{"formula": "CaWO4", "sg": "I41/a", "xc": "HSE06", "theoretical minimum direct energy gap [eV]": 5.71, "theoretical band gap including spin-orbit coupling [eV]": 5.67}
{"formula": "Pd7Cu", "sg": "Fm-3m", "xc": "r2SCAN", "average energy of a set of vacancies [eV]": 1.27}
{"formula": "BaSrAlTaO6", "sg": "No. 216", "xc": "r2SCAN", "density [g/cc]": 7.17, "ΔE vs. competing phases [meV per atom]": 11, "cohesive energy of the solid [eV per atom]": 6.57}
{"formula": "Mn6Co5Al", "sg": "No. 65", "xc": "r2SCAN", "V/N [Å^3/atom]": 12.1}
{"formula": "Ge2Sb2S5", "sg": "No. 164", "case": "(0001) face", "xc": "the study of adsorption in HSE06 (starting from r2SCAN's structures)", "ΔE_ads(CO) at the HSE06 level [eV]": -0.01}
{"formula": "Nb3N", "sg": "No. 62", "case": "isolated H solute atom", "xc": "r2SCAN", "E_sol(H_N) [eV]": 0.62, "ΔH_sol(H on N site) at saturation [eV]": 1.23, "misfit volume of substitutional hydrogen on the nitrogen sublattice [Å^3]": -1.6}
{"formula": "Ni3RuSi2", "sg": "Pmc21", "xc": "r2SCAN", "bulk modulus [GPa]": 234}
{"formula": "ScMg2Cu", "sg": "No. 63", "xc": "r2SCAN", "total magnetic moment per atom [Bohr magnetons per atom]": 0.00}